{"compound": "thortveitite (Sc2Si2O7)", "space_group": "C2/m, #12", "method": "GW (G0W0@PBE)", "theoretical electronic band gap [eV]": 7.18}
{"compound": "GeF2", "space_group": "P212121, #19", "method": "SevenNet-l3i5 (machine-learned potential)", "remark": "doubtful: it includes the strain energy of another functional's geometry", "formation energy per atom [eV atom⁻¹]": -2.12, "experiment": "formation enthalpy -157.3 kcal/mol (single crystal, 298 K, fluorine bomb calorimetry)"}